Crystal, Case, Functional, Remark, Shortest Cu-Al distance from the solute [Å], Shortest Cu-N distance from the solute [Å], Bader charge of the Cu solute [e], Voronoi polyhedral volume of the Cu solute atom [Å^3]
"Sc-site Cu at the commensurate Al3Sc(111)/TaN(0001) heterointerface, with TaN in the WC structure type and N-terminated", "most stable site, one solute atom per 0.87 nm², matched at 1:4 surface cells, rotated by 0°, TaN strained by -1.6% and -1.6%", DFT-r2SCAN, "an idealized interface, with no sites tried inside the TaN", 2.43, 2.53, -1.08, 13.5